a-SiO<sub>2</sub> with CH<sub>3</sub> bonded to surface Si at 4.1 groups/nm², C atom (in C2H6In; bonded to 3 H and In; one of 2 alike) of reacted InMe3 (split into C2H6In (on O) and CH3 (on Si)), surface coverage 0.69 nm⁻² by PBEsol ΔSCF on r²SCAN+rVV10 geometries (remark: its lab check passed, but had no case like this; one small patch, and a learned potential made the glass; other products may be lower) → core-level C 1s binding energy (from the vacuum level of the adsorbate-free surface, calibrated to one measured line) 289.28 eV